Calculated properties

a shorted capacitor of polar (Pca21) Hf0.5Zr0.5O2 (111) between Ru(0001) electrodes, 6 cation planes thick, ordered alloy, hcp Ru strained to fit the film, abrupt single-domain model, polarization counted from cubic fluorite, with La in place of all the outermost cations and 1/2 O removed for each outermost cation at its top interface, polarized away from the top interface
functional: RPBE on r²SCAN+rVV10 geometries
remark: the same calculation in HSE06 missed its lab check
electron barrier (interface that the polarization points away from): 2.25 eV
electron barrier (interface that the polarization points toward): 1.75 eV
hole barrier (interface that the polarization points away from): 1.85 eV
hole barrier (interface that the polarization points toward): 2.35 eV